Within HSE06 on r2SCAN geometries, an O atom (bonded to 2 In and 1 Ga at 1.84 to 2.15 Å) in InGaZnO4 quenched into the amorphous state at 3 K ps⁻¹ (defect-free quenched configuration #3) (remark: such values missed their lab check; a learned potential made the glass) is found to have a ¹⁷O NMR quadrupolar coupling parameter C_Q of 5.41 MHz.